Calculated properties

When an In7HfGe7BO28(-111) slab in P1, triclinic is calculated with DFT (r2SCAN), the surface energy γ is 1.07 J/m^2.